Computed values

| Formula | Symmetry | Method | Remark | Energy relative to the composition-weighted average of RhPt2Al2 and IrPt2Al2 in their P-3m1 forms [meV per atom] |
|---|---|---|---|---|
| monoclinic IrRhPt4Al4 | C2/m | r2SCAN+rVV10 | doubtful: it includes the strain energy of another functional's geometry | 0.468 |